Simulation summary

With PBEsol, we obtain for ordered Ga$_{0.2}$Al$_{0.2}$In$_{0.6}$Sb (space group Cm) an alloy formation enthalpy from the Imm2 parent compounds GaAl$_4$Sb$_5$ and GaIn$_4$Sb$_5$ of 1.874 meV per atom.